Simulation summary

compound & system & theory & remark & result \\
\hline
lanthanum and molybdenum co-doped HfO$_2$, monoclinic P21/c polymorph, 6.25% and 3.12% of cation sites respectively & stress-free, Hf$_{29}$La$_2$MoO$_{64}$ SQS supercell, one configuration & DFT-HSE06 & not checked against measurements & calculated bandgap (counting any defect levels) 3.50 eV \\
the gas-phase ion-pair formation e⁻ + PHEt → PEt⁺ + H⁻ + e⁻ & - & r2SCAN-D4//ωB97X-D3(BJ) & not checked against measurements & 0 K thermochemical threshold energy 10.57 eV \\